Q: What does PBE0-D3(BJ)//ωB97X-D3(BJ) give for the gas-phase dissociative electron attachment e⁻ + V(vinyl)4 → V(vinyl)3⁻ (rearranged) + C2H3 (remark: not checked against measurements)?
A: The thermochemical threshold energy at 0 K is 0.98 eV.

Q: What does ωB97M-V//ωB97X-D3(BJ) give for the gas-phase ion-pair formation e⁻ + Zr(OMe)4(OMe2) → Zr(OMe)4⁻ + Me2O⁺ + e⁻ (remark: not checked against measurements)?
A: The thermochemical threshold energy at 0 K is 10.73 eV.

Task: estimate the ωB97M-V//ωB97X-D3(BJ) result for the gas-phase dissociative electron attachment e⁻ + CrO2H(NMe2) → CrO2(NMe2) + H⁻ (remark: not checked against measurements; unsure, as CCSD(T) disagrees; the double hybrid and the other functionals disagree).
Answer: thermochemical threshold energy at 0 K 1.48 eV

Task: estimate the B2GP-PLYP-D3(BJ)//ωB97X-D3(BJ) result for the gas-phase dissociative electron attachment e⁻ + GaCl2(hfac) → GaCl2⁻ + hfac (hfac: hexafluoroacetylacetonato) (remark: not checked against measurements).
Answer: thermochemical threshold energy at 0 K 1.62 eV

Q: What does ωB97M-V//ωB97X-D3(BJ) give for the gas-phase ion-pair formation e⁻ + La(SiMe3)Cl2 → La(SiMe3)Cl⁺ (rearranged) + Cl⁻ + e⁻ (remark: not checked against measurements)?
A: The thermochemical threshold energy at 0 K is 7.06 eV.

Task: estimate the B2GP-PLYP-D3(BJ)//ωB97X-D3(BJ) result for the gas-phase dissociative electron attachment e⁻ + Cu(nacnac)(PF3) → Cu(PF3) + nacnac⁻ (nacnac: N,N'-dimethyl-2,4-pentanediiminato) (remark: not checked against measurements).
Answer: thermochemical threshold energy at 0 K 3.10 eV

Q: What does CCSD(T)//ωB97X-D3(BJ) give for the gas-phase ion-pair formation e⁻ + SiF2(OtBu) → SiF(OtBu)⁺ + F⁻ + e⁻ (remark: not checked against measurements)?
A: The thermochemical threshold energy at 0 K is 10.29 eV.

Task: estimate the ωB97M-V//ωB97X-D3(BJ) result for the gas-phase dissociative electron attachment e⁻ + SeCl(OSiMe3) → SeCl + OSiMe3⁻ (remark: not checked against measurements).
Answer: thermochemical threshold energy at 0 K -0.08 eV